Computed values

Ce3ZrO8 (P4/mmm), started as P4/mmm
functional: GGA-PBEsol
lattice parameter a: 3.753 Å
unit-cell parameter c: 10.66 Å
crystal density: 7.069 g/cm^3
average distance from each atom to its closest neighbor: 2.289 Å
shortest distance between zirconium and a neighbouring atom: 2.247 Å

Pd3Nb2S8 (Pbam), -0.75% biaxial strain in the (001) plane
functional: GGA-PBE
lattice parameter a: 10.71 Å
lattice constant b: 14.80 Å
unit-cell parameter c: 3.486 Å
crystal density: 4.579 g/cm^3
average distance from each atom to its closest neighbor: 2.371 Å
shortest Pd–neighbor distance in the first coordination shell: 2.342 Å

Ta2NbCo9 (P4/mmm), at 10 GPa
functional: GGA-PBE
lattice parameter a: 3.587 Å
unit-cell parameter c: 10.76 Å
crystal density: 11.82 g/cm^3
average distance from each atom to its closest neighbor: 2.535 Å
shortest Nb–neighbor distance in the first coordination shell: 2.533 Å
longest Nb–neighbour distance in the first coordination sphere: 2.536 Å

Hf4Ta3 (Imm2), at 12 GPa
functional: LDA
lattice parameter a: 2.787 Å
lattice constant b: 4.592 Å
unit-cell parameter c: 19.54 Å
crystal density: 16.69 g/cm^3
average distance from each atom to its closest neighbor: 2.747 Å
shortest Hf–neighbor distance in the first coordination shell: 2.731 Å

Ni2GeSi (Pmc2_1), -3% uniaxial strain along [100]
functional: GGA-PBEsol
lattice parameter a: 3.286 Å
lattice constant b: 5.724 Å
unit-cell parameter c: 5.283 Å
crystal density: 7.291 g/cm^3
average distance from each atom to its closest neighbor: 2.293 Å
shortest Ge–neighbor distance in the first coordination shell: 2.317 Å

Hf2Se3Te (P21/m)
functional: PBE+D3(BJ)
lattice parameter a: 6.489 Å
lattice constant b: 3.758 Å
unit-cell parameter c: 12.53 Å
crystal density: 7.842 g/cm^3
average distance from each atom to its closest neighbor: 2.697 Å
lattice parameter β (conventional cell): 90.13 °

Mn2CoNiAs2 (R3m), at 6 GPa
functional: GGA-PBEsol
lattice parameter a: 3.835 Å
unit-cell parameter c: 18.86 Å
crystal density: 7.824 g/cm^3
average distance from each atom to its closest neighbor: 2.341 Å
average As-site bond length (4 nearest neighbors): 2.352 Å

beta-gallium selenide
functional: PBE+D3(BJ)
lattice parameter a: 3.778 Å
unit-cell parameter c: 15.96 Å
crystal density: 5.008 g/cm^3
average distance from each atom to its closest neighbor: 2.467 Å
shortest Ga–neighbor distance in the first coordination shell: 2.451 Å
longest Ga–neighbour distance in the first coordination sphere: 2.482 Å
experiment: a = 3.749, c = 15.907 Å, density = 5.03 g/cm³ (hexagonal)

TiSi2O6 (C2), +0.8% biaxial strain in the (001) plane
functional: GGA-PBEsol
lattice parameter a: 9.478 Å
lattice constant b: 5.005 Å
unit-cell parameter c: 5.680 Å
crystal density: 2.466 g/cm^3
average distance from each atom to its closest neighbor: 1.647 Å
shortest Si–neighbor distance in the first coordination shell: 1.627 Å

ScVGe4 (F222), +0.5% biaxial strain in the (010) plane
functional: GGA-PBE
lattice parameter a: 5.123 Å
lattice constant b: 8.714 Å
unit-cell parameter c: 8.973 Å
crystal density: 6.408 g/cm^3
average distance from each atom to its closest neighbor: 2.682 Å
shortest V–neighbor distance in the first coordination shell: 2.688 Å

cubic strontium magnesium tungstate, at 2 GPa
functional: GGA-PBE
lattice parameter a: 7.955 Å
crystal density: 6.325 g/cm^3
average distance from each atom to its closest neighbor: 2.118 Å

Pb2AlBiO6 (Fm-3m), at 4 GPa
functional: r²SCAN
lattice parameter a: 7.936 Å
crystal density: 9.919 g/cm^3
average distance from each atom to its closest neighbor: 2.097 Å
shortest Pb–neighbor distance in the first coordination shell: 2.807 Å
longest Pb–neighbour distance in the first coordination sphere: 2.807 Å
volumetric strain: -2.347 %